According to r2SCAN+D3(BJ), a neutral oxygen vacancy defect in HgO (mercury monoxide) (C2/c) (supercell of 36 atoms) has a calculated largest energy gap near the Fermi level of 1.823 eV and a calculated HOMO-LUMO energy gap ΔE_HL of 1.823 eV. When undoped HgO (montroydite, Pnma) is measured, the band gap is 1.9 eV.
At the DFT-HSE06 level, a bromine dopant on an oxygen site (next to 6 Ba) in Ba₃SiO₅ (tribarium silicate) (I4/mcm) (1-in-20 replacement) shows a calculated largest energy gap near the Fermi level of 5.060 eV, a net spin magnetisation per cell of 1 μ_B and a highest spin magnetic moment among all atomic sites of 0.033 μ_B.